First-principles data

We ran G₀W₀@r2SCAN on Na2Sr7O8 in P-3m1 and found that its calculated difference between the direct and fundamental G0W0 band gaps without excitonic effects is 0.00 eV.

We ran G₀W₀@r2SCAN on TiV2MoO10 in P4/n and found that its calculated difference between the direct and fundamental G0W0 band gaps without excitonic effects is 0.00 eV.

When Sr4YBi2AlO12 in P-1 is calculated with G₀W₀@r2SCAN, the calculated difference between the direct and fundamental G0W0 band gaps without excitonic effects is 0.11 eV.

We ran G₀W₀@r2SCAN on CdInBr3 in Pnma and found that its calculated difference between the direct and fundamental G0W0 band gaps without excitonic effects is 0.09 eV.